Compound & Space group & Method & Net magnetic moment [μB per atom] \\
\hline
RhSiP & Pmn21 & r2SCAN & 0.00 \\
Ni4MnO5 & I4/mmm & r2SCAN+U & 0.00 \\